According to HSE06, Sr vacancy in α-SrCN2 in Pnma (remark: further charges may be stable) has a (0/2-) CTL above the VBM of 1.51 eV and a (0/2-) CTL below the CBM of 3.32 eV.